DFT results

compound  symmetry  system  method  formation energy [eV/atom]
trigonal Sc4Hg2N3  #164  -  r2SCAN  -1.56
tetragonal Al2BaSi4S12  #124  -  r2SCAN+rVV10  -1.09
NaLi3CdGe2TeSe6  Cc  -  r2SCAN+rVV10  -0.83
rhombohedral Pt5Li14B10C10  #166  -  r2SCAN+D4  -0.44
trigonal Be8Ag4Si3O16  #164  -  HSE06  -2.17
Ba2Nb2O5N  Pmma  -  r2SCAN  -2.84
trigonal Ta8C6N3  #162  -  r2SCAN  -0.82
triclinic Ag3S4O16  #2  -  r2SCAN  -0.96
monoclinic PtNiBa2O6  #11  spin polarisation off  r2SCAN+U  -1.84
monoclinic Ga4Hf12Y6N9  #12  -  r2SCAN  -1.35
Mn32Co31  Im-3m  -  r2SCAN  -0.08
trigonal InNHCl  #164  -  HSE06+D3  -0.60